Computed values

r2SCAN predicts that tetragonal lanthanum nickel zinc arsenide (La2Ni3ZnAs4) (space group #115) has a mean La Bader volume of 20.8 Å3, a mean Ni Bader volume of 13.5 Å3, a mean Zn Bader volume of 13.4 Å3 and a mean As Bader volume of 20.3 Å3. r2SCAN gives triclinic gallium aluminum oxide (GaAl3O6) (space group #2) a mean Ga Bader volume of 8.2 Å3, a mean Al Bader volume of 3.3 Å3 and a mean O Bader volume of 13.0 Å3. r2SCAN gives cubic V6GeAs (space group #200) a mean V Bader volume of 11.5 Å3, a mean Ge Bader volume of 18.0 Å3 and a mean As Bader volume of 18.5 Å3. r2SCAN gives Sr3Cu4Ge4 (space group Immm) a mean Sr Bader volume of 18.8 Å3, a mean Cu Bader volume of 18.2 Å3 and a mean Ge Bader volume of 25.0 Å3.